Calculated properties

r2SCAN gives a (100) slab of Cr4TaHf (F-43m, no. 216) (Hf-terminated, with 2 Cr beneath and, on the other side, terminated by 2 Cr, with Ta beneath) a mean surface energy of 3.41 J/m² and a mean tensile surface stress averaged over directions of 3.5 N/m.
HSE06 predicts that a vacancy of O next to a vacancy of O in bixbyite In2O3 (Ia-3) has a binding energy (positive if they attract) (Fermi level at the host's own trapped hole's level) of -1.18 eV, a binding energy (positive if they attract) (Fermi level at mid-gap) of -1.18 eV, a binding energy (positive if they attract) (Fermi level at the conduction band's bottom) of 0.81 eV and a binding energy (positive if they attract) (between neutral defects) of 0.81 eV.
r2SCAN gives a (110) slab of FeCu4La4BaO13 (P4/m, no. 83) (terminated by a half-occupied layer of BaFeO, with O beneath) a moment within spheres of topmost atoms (Fe) of 2.22 μB.
r2SCAN predicts that a chemically disordered alloy of SrZr0.625Sn0.375O3 (I4/mcm, no. 140) (remark: The cell didn't keep the structure that is given, since the atoms of one kind of site moved 0.33 Å together, so its values are those of a distorted form) has an energy of formation of -3.2 eV per atom.
r2SCAN gives a (001) slab of Ag2SiS3 (P21/c, no. 14) (terminated by a half-occupied layer of Ag, with 2 S, Ag, S, 2 Si, S, Ag, 2 S and 2 Ag beneath, from the bulk band edges) an electron affinity of 3.8 eV.
r2SCAN with HSE06 band edges predicts that Yb on Na's site in monoclinic NaSbS2 (C2/c) (remark: further charges may be stable) has a transition level above valence band (+2/+1) of 0.41 eV, a transition level below conduction band (+2/+1) of 1.17 eV, a transition level above valence band (+1/-1) of 1.21 eV and a transition level below conduction band (+1/-1) of 0.37 eV.
r2SCAN+rVV10 gives a (010) slab of C10H8N14Zn (P-1, no. 2) (terminated by N (out of 3 N), with N (out of HN2), a half-occupied layer of H, HN (out of HN2), 2 N (out of 3 N) and H beneath) an outer atoms move out from slab middle (N) of 0.00 Å.
r2SCAN with HSE06 band edges predicts that P-site C in SnZnAsP (I212121, no. 24) has a transition level above valence band (0/-1) of 0.02 eV and a transition level below conduction band (0/-1) of 1.12 eV.